Calculations on the reaction SiMe3* → SiMe2* + Me* (further dissociation; following SiMe3(NMe2) → SiMe3* + NMe2*; the grafted Si is bonded to three Cu of the surface) on bare Cu(111) surface (0.88 nm² surface cell) with transition-state theory on rev-vdW-DF2//r2SCAN+rVV10 (remark: not checked against measurements) yield a common logarithm of the reaction rate constant over the barrier (s⁻¹) at T = 100 °C of -1.6, a common logarithm of the reaction rate constant over the barrier (s⁻¹) at T = 200 °C of 1.4, a common logarithm of the reaction rate constant over the barrier (s⁻¹) at T = 300 °C of 3.4 and a common logarithm of the reaction rate constant over the barrier (s⁻¹) at T = 400 °C of 4.9.

Calculations on an O atom (bonded to 2 In and 1 Ga; 2.68 Å from the defect) at an O vacancy (charge 0; the missing O was bonded to 1 Ga and 3 Zn; nearest metals Ga at 1.6 Å, Zn at 1.7 Å, Zn at 2.5 Å, Zn at 2.6 Å and Zn at 3.7 Å) in amorphous InGaZnO4 of low density (5.24 g/cm³) with r2SCAN (remark: not checked against measurements; a learned potential made the glass; with the core hole its sign may differ) yield an initial-state O 1s core-level binding energy shift relative to the O average in the defect-free film of -0.01 eV and an initial-state chemical shift of the O 1s XPS binding energy from the same atom's defect-free value of -0.13 eV.

Calculations on a Zn atom (bonded to 4 O; 3.95 Å from the defect) at interstitial H (charge +1; as a hydroxyl; nearest metals Zn at 2.4 Å, Zn at 2.5 Å, Zn at 2.6 Å, In at 2.7 Å and Zn at 2.8 Å) in amorphous In-Zn-O with In:Zn = 1:3 with r2SCAN (remark: not checked against measurements; a learned potential made the glass; includes a lasting rearrangement of the glass; without the cell's charged background, about 0.2 eV higher per unit of positive charge; with the core hole its sign may differ) yield an initial-state Zn 1s core-level binding energy shift relative to the Zn average in the defect-free film of -0.27 eV and an initial-state chemical shift of the Zn 1s XPS binding energy from the same atom's defect-free value of 0.01 eV.

Calculations on the point defect Ti_i in baddeleyite-type HfO2 (total spin moment of 1 μB in the +3 charge state and 0 μB in the +2 charge state) with DD-r2SCAN (remark: the spin is unsure; a lower electronic state was found; such values missed their lab check) yield a vertical PL energy, conduction band electron captured by the defect at q = +3 of 1.85 eV and an E_opt (vertical), electron photoionization to the conduction band from charge +2 of 3.83 eV.

With ωB97M-V//ωB97X-D3(BJ), we obtain for gaseous Te(SH) (name: (sulfanyl)tellurium) an energy of the relaxed anion relative to the anion at the neutral geometry of -0.12 eV.

Calculations on gaseous AlBrI2 (name: bromodiiodoaluminium) with ωB97M-V//ωB97X-D3(BJ) yield an Al 3s weight in the excess-electron MO of the relaxed anion of 34 %, an Al 3p weight in the excess-electron MO of the relaxed anion of 25 %, an I 5p weight in the excess-electron MO of the relaxed anion of 24 %, a Br 4p weight in the excess-electron MO of the relaxed anion of 9 %, a fraction of the relaxed anion's excess-electron orbital outside the occupied free-atom shells of 8 % and a r_rms of the extra electron's orbital in the relaxed anion of 2.3 Å.

With r2SCAN+rVV10, we obtain for one HF molecule in F-doped silicon oxide (SiOF) with 7 at.% F (amorphous Si36F8O68 model) (at one cell's limiting aperture, a ring window of 13 Si and 13 O atoms, centered 2.34 Å from the closest atom of the undeformed glass, nearest contact H–O 1.80 Å) (remark: not checked against measurements; the glass is a bond-switching model) an activation energy of permeability (peak of the lowest-barrier path across the glass, gas-phase reference) of -0.24 eV, an energy barrier for diffusion along the easiest path through the glass (highest point minus lowest-energy site) of 0.25 eV and a zero-point energy correction to the permeation barrier of 0.07 eV.

With HSE06+rVV10 on r2SCAN+rVV10 geometries, we obtain for lone Pt atom on a substrate-free pristine InSe single layer (remark: not checked against measurements; a trap on the path costs more to leave) an activation energy for penetration of the sheet from the site where it lands of 0.64 eV.

With LAK with a full core hole on r2SCAN geometries, we obtain for an O atom (neighbours Zn at 1.93 Å (which has 4 O), Zn at 2.06 Å (4 O), Zn at 2.07 Å (4 O), In at 2.18 Å (5 O); 2.58 Å from the defect) at an O vacancy (charge +2; the missing O was bonded to 2 In and 2 Zn; nearest metals In at 2.2 Å, Zn at 2.3 Å, Zn at 2.4 Å, In at 2.5 Å and In at 3.4 Å) in amorphous In-Ga-Zn oxide (In:Ga:Zn = 4:2:3) (1 eV broadening, energy scale calibrated to ZnO's measured peak) (remark: not checked against measurements; a learned potential made the glass) a cross section at the 1st of 2 maxima in the O K-edge NEXAFS spectrum of 0.99 Mb and a maximum cross-section σ_max of O K-edge absorption peak 2 of 2 of 0.72 Mb.

With ωB97M-V/SMD//B3LYP-D4, we obtain for the SiH-Si + HF2⁻ reaction in water (Si-Si dimer bond cleavage, H-capped nine-atom Si(100) cage model of silicon) (associative attack at 1 molar etchant, with 3 more water molecules included explicitly) (remark: this method missed its lab check; the change with temperature is unreliable) an overall free-energy barrier ΔG‡ (80 °C, largest climb from the reactants or any earlier minimum) of 82.4 kJ/mol and a log10 of the reaction rate per bond in 1/s from the Eyring equation at 80 °C with 1 M etchant of 0.7.

Calculations on the Al–Tl pair (neutral atoms, isolated) (lowest state found, referenced to the free atoms) with scalar-relativistic LDA (remark: not checked against measurements) yield a pair potential V(r) at r = 0.6 Å of 863.9 eV, a pair potential V(r) at r = 0.7 Å of 517.7 eV, a pair potential V(r) at r = 0.8 Å of 325.2 eV and a pair potential V(r) at r = 0.9 Å of 206.3 eV.

Calculations on an N atom (bonded to 2 C and Zr, and to Ir of the surface; one of 3 alike) of intact adsorbed ZrCp(NMe2)3 on pristine Ir(111) (0.98 nm⁻² coverage) with r2SCAN ΔSCF on r2SCAN+rVV10 geometries (remark: not checked against measurements; at best metastable, as a reacted form is lower) yield a N 1s XPS chemical shift vs. N bonded to 2 C and Zr in gas-phase CpZr[N(CH3)2]3 (adsorbate-free surface work function added) of 1.50 eV, an initial-state part of the N 1s shift (relative to N bonded to 2 C and Zr in gaseous ZrCp(NMe2)3, after adding the adsorbate-free surface's work function) of 3.81 eV and a final-state (screening) part of the N 1s shift (relative to N bonded to 2 C and Zr in gaseous ZrCp(NMe2)3, after adding the adsorbate-free surface's work function) of -2.31 eV.

With PBEsol, we obtain for Al-substituted polar orthorhombic Hf0.5Zr0.5O2 with Al on 6.25% of cation sites, having compensating vacancies on 1.56% and uncompensated vacancies on 1.56% of its O sites (cell and ions relaxed to zero stress, single Hf15Zr15Al2O62 SQS cell) (remark: not checked against measurements) a computed E_g (counting any defect levels) of 1.23 eV.

With B3LYP-D4/C-PCM, we obtain for the first transition state in the aqueous cleavage of the In-O bond of In(OH)F(H2O)-OIn(OH)2(H2O) (a cluster model of In2O3) by H2O2 (keeping its O-O bond) (3 further explicit waters, etchant at 1 mol/L, a path on which the metal first binds the new group; at this point: In-O forms) an In–O distance to the leaving group of 2.127 Å, an imaginary frequency magnitude of 58 cm-1, a bond-forming In–O distance of 3.201 Å and a bond angle between the attacking and departing groups of 69 degrees.

With HSE06 on r2SCAN+rVV10 geometries, we obtain for a free-standing (011) film of 5 cation layers cut from polar orthorhombic (Pca21) Hf0.5Zr0.5O2 (polar axis c, Hf and Zr in alternate planes, bare) (remark: not checked against measurements; it may have no barrier to the lower form; only metastable; the k-mesh can miss a band edge) an ionization energy at the positive polar face of 5.45 eV, an ionization energy of the negative polar surface of 6.99 eV, a P+ surface electron affinity of 1.49 eV, an EA (negative polar face) of 3.02 eV and a computed E_g (counting any surface states) of 3.96 eV.

With ωB97M-V/SMD//B3LYP-D4, we obtain for the aqueous cleavage of the Si-Cl bond of SiCl3-Cl by HF2⁻ (3 further explicit waters, etchant at 1 mol/L, an alternative to the lowest path found, associative path) (remark: this method missed its lab check) an overall free-energy barrier ΔG‡ (25 °C, largest climb from the reactants or any earlier minimum) of 50.9 kJ/mol.

With B3LYP-D4/C-PCM, we obtain for the intermediate in the aqueous cleavage of the Si-O bond of Si(OSi(OH)3)F2-OSi(OH)3 (a cluster model of SiO2) by OH⁻ (3 further explicit waters, etchant at 1 mol/L, associative path; at this point: adduct) a Si–O distance to the leaving group of 1.659 Å.

Calculations on rock salt AlN with compensating vacancies on 4.17% of the cation sites and compensating vacancies on 4.17% of the N sites (fully relaxed Al46N46 supercell) with PBEsol yield a unit-cell edge length a of 4.057 Å.

With HSE06, we obtain for Al on Si's site with added H near the interface of nitrided SiO2 on the polar faces of 4H-SiC (3.1 Å into the 4H-SiC from interface 1, the Si face, (0001), of 4H-SiC against nitrided SiO2) (remark: one site in one model; not checked against measurements) a H binding energy at fixed charge state q = 0 (free-atom reference, positive = bound) of 3.21 eV, an E_b(H) (free-atom reference, E_F = E_V of 4H-SiC, positive if bound) of 3.21 eV, a H removal energy referenced to the free atom at E_F = (E_c + E_v)/2 of 4H-SiC (positive if bound) of 1.85 eV and a binding energy relative to an isolated H atom with the Fermi level at the conduction band minimum of 4H-SiC (positive = bound) of 0.28 eV.

Calculations on Zn-Ge co-doped wurtzite AlN with 25% Zn and 25% Ge on the cation sites (cell and ions relaxed to zero stress, single Al24Zn12Ge12N48 SQS cell) with r2SCAN+rVV10 yield an effective coordination number of Al of 3.9, a mean bond length at Al sites of 1.887 Å, an effective coordination number of Zn of 3.9, a mean bond length at Zn sites of 2.012 Å, an effective coordination number of Ge of 3.8 and a mean bond length at Ge sites of 1.865 Å.

With ωB97M-V//ωB97X-D3(BJ), we obtain for the gas-phase ion-pair formation e⁻ + Rh(acac)(C2H4)2 → Rh(C2H4)2⁺ + acac⁻ + e⁻ (acac: acetylacetonato) (remark: not checked against measurements; a ground state's spin is unsure) a 0 K thermochemical threshold energy of 7.87 eV.

Calculations on an H atom (neighbours Ga at 1.62 Å (which has 4 O), In at 2.17 Å (5 O); nearest O at 2.46 and 2.49 Å; H at 2.28 Å) at an O vacancy holding two H (charge 0; as two H on metals; the missing O was bonded to 3 In and 1 Ga; nearest metals Ga at 1.9 Å, In at 2.2 Å, In at 2.3 Å, In at 2.5 Å and In at 3.4 Å) in amorphous In-Ga-O with In:Ga = 2:1 with r2SCAN (remark: such values missed their lab check, which had only other elements; a learned potential made the glass) yield a ²H QCC (C_Q) of 0.054 MHz and a η_Q of 0.47.

With transition-state theory on r2SCAN+rVV10, we obtain for bis(ethylcyclopentadienyl)ruthenium adsorbed on a full inhibitor layer of butanoic acid (bound by nPrCOOH + NH2* → C4H7O2* + NH3; 4.3 per nm²), less one molecule per cell, on a-Si3N4 slab terminated by NH2 (4.3 nm⁻²) and NH (4.3 nm⁻²) (1.16 nm² supercell, gas pressure 10 Pa) (remark: not checked against measurements; one patch of a glass that a learned potential made; the slab has a lower form; with estimated vibrations) a log10 of the equilibrium fractional coverage of the molecular (non-dissociated) precursor state at 250 °C, ignoring its reactions of -7.6.

With ωB97M-V/SMD//B3LYP-D4, we obtain for the aqueous cleavage of the Si-N bond of Si(SiH3)(NH2)2-NHSiH3 (a cluster model of silicon-rich nitride) by water (helped by H3PO4) (associative attack at 1 molar etchant, with 3 more water molecules included explicitly) (remark: this method missed its lab check; the change with temperature is unreliable; probably overstates the barrier, as another protonated group would leave first; ωB97M-V's Si-N barriers are far below those from measured etch rates) a Gibbs free energy barrier at 80 °C (largest rise from the reactants or any preceding minimum, including off-path minima) of 63.2 kJ/mol, a log10 of the reaction rate per bond in 1/s from the Eyring equation at 80 °C with 1 M etchant of 3.5, a Gibbs free energy barrier at 160 °C (largest rise from the reactants or any preceding minimum, including off-path minima) of 65.1 kJ/mol and a log10 of the reaction rate per bond in 1/s from the Eyring equation at 160 °C with 1 M etchant of 5.1.